monolayer CuAlP₂Se₆ with a CuInP₂S₆-type structure, uniform polarization switching, lattice not relaxed along the path by DFT-PBEsol (remark: not checked against measurements) → switching barrier 6.68 meV per 10-atom cell